DFT results

According to HSE06, ordered Mg0.2Cd0.4Hg0.4S(100) surface in Imm2 (thickness t = 8.2 Å) has a γ_surf of 0.3 J/m².

According to r2SCAN, chromium nitride (Cr8N) in P4_2/mnm has a lattice parameter a of 8.280 Å and a cell length c of 2.838 Å.

According to HSE06, ordered NbSnTe1.5S1.5Se in Cm (remark: doubtful: it includes the strain energy of another functional's geometry) has a ΔE_mix vs. Pm NbSnS3Se and Pm NbSnTe3Se of 15.81 meV/atom.

According to rev-vdW-DF2, a neutral Sn interstitial in tin platinum sulfide (Sn3Pt2S10) in P-3m1 (45-atom supercell, elemental reference states) (remark: doubtful: the cells may differ in a second way, such as a distortion that only some of them made, so their differences needn't come from the stated change) has an E_f of 0.7 eV.

At the HSE06 level, the Mg-Y-In compound Mg2Y3In in P4/mmm shows a theoretical energy gap of 0.0 eV.

At the r2SCAN level, yttrium tungsten nitride (YWN3) in Cmcm shows a lattice parameter a of 3.434 Å, a lattice parameter b of 13.17 Å and a cell length c of 6.029 Å.

At the HSE06 level, the (001) surface of barium hafnium selenide (BaHfSe3) in Cmcm (thickness t = 5.2 Å) shows a conduction band minimum below the vacuum level of 3.2 eV.

At the HSE06 level, NaScBi2O6 in R3 shows a theoretical largest gap near E_F of 1.923 eV and a theoretical HOMO-LUMO energy gap ΔE_HL of 1.923 eV.

According to r2SCAN, a neutral Cu vacancy in LiCuAl2Se4 in I-42m (32-atom cell) has a max. atomic spin moment m_s of 0.159 Bohr magnetons.

At the PBEsol level, the Y-Sc-Al compound Y5ScAl4 in P4/mmm shows a density of states within about 0.2 eV of the Fermi energy of 0.662 states/eV per atom, an isotropic shear modulus μ (Hill approximation) of 35.93 GPa, an aggregate Young's modulus Y (VRH) of 90.30 GPa, a single-crystal elastic constant C11 of 88.28 GPa, a single-crystal elastic constant C12 of 45.50 GPa and a single-crystal elastic constant C13 of 53.56 GPa.

According to PET-OMat-S (machine-learned potential), ordered Cs2Zn0.5Cd0.5SbH in Pm has a cell volume per atom of 39 Å³/atom.

At the HSE06 level, Hf replacing Ti in Ti-V-Sn compound TiV5Sn2 in P-4m2 (1 out of 4) (remark: doubtful: the cells may differ in a second way, such as a distortion that only some of them made, so their differences needn't come from the stated change) shows a substitution energy of 0.5 eV.

According to r2SCAN+D3(BJ), Cl substituting for O (next to 2 Bi) in BaBi4O6Br2 in I4/mmm (1 in 12) has a cell length c of 32.03 Å, a ⟨d_NN⟩ (dopant site, 2-fold coordination) of 2.590 Å and a ΔV_atom/V_atom of 3.687 %.

At the HSE06+D3(BJ) level, Sb replacing Mo in TaMoS3Te in P2/m (1 out of 4) (remark: doubtful: the cells may differ in a second way, such as a distortion that only some of them made, so their differences needn't come from the stated change) shows a density of states within about 0.4 eV of the Fermi energy of 0.272 states/eV per atom.

According to r2SCAN+SOC, platinum copper telluride (PtCuTe4) in P2/m has a density of states within about 0.4 eV of the Fermi energy of 0.489 states/eV per atom.

At the HISS+SOC level, the (100) surface of lanthanum palladium antimonide (LaPdSb2) in P4/nmm (thickness t = 6.7 Å) (remark: doubtful: it includes the strain energy of another functional's geometry) shows a γ_surf of 0.9 J/m².

According to PBEsol, the (11-20) surface of magnesium yttrium platinum silicide (MgYPt2Si2) in P-3m1 (thickness t = 8.4 Å) has a density of states within about 0.2 eV of the Fermi energy of 0.576 states/eV per atom.

At the r2SCAN level, ordered Mo0.5W2.5FeS4 in P1 shows a magnetic moment per atom of 0.5 μB/atom.

According to r2SCAN+SOC, a neutral Cu-on-Sn antisite in ZrCu2Sn in P63/mmc (32-atom cell) has a density of states within about 0.4 eV of the Fermi energy of 0.214 states/eV per atom.

According to r2SCAN+SOC, neutral antisite Ti on the Hf sublattice in ordered Hf0.5Ti0.5MoN in Pm (24-atom supercell, elemental reference states) (remark: doubtful: it includes the strain energy of another functional's geometry) has an E_f of -0.3 eV.

At the rev-vdW-DF2 level, neutral antisite Ag on the Zn sublattice (14-fold site) in Ag-Cu-Zn compound AgCu2Zn3 in P4/mmm (24-atom supercell, elemental reference states) (remark: doubtful: it includes the strain energy of another functional's geometry) shows an E_f of 0.5 eV.

At the r2SCAN level, Hf replacing Ga in wurtzite GaN in P6_3mc (1 out of 18) shows a lattice parameter a of 3.221 Å, a cell length c of 5.238 Å, a ⟨d_NN⟩ (dopant site, 4-fold coordination) of 2.040 Å and a ΔV_atom/V_atom of 2.912 %.

According to r2SCAN, a 2D sheet of tungsten tin sulfide (WSnS4) in Cm (3L) (remark: doubtful: the result may have an error that comes from the set-up or the analysis) has a vacuum work function of 6.0 eV.

According to MVS, Fe substituting for Pt in Hf6PtSn in Pm-3 (1 in 4) has a density of states within about 0.4 eV of the Fermi energy of 0.905 states/eV per atom, a spin polarization P close to the Fermi level of -7.96 % and a max. atomic spin moment m_s of 3.099 Bohr magnetons.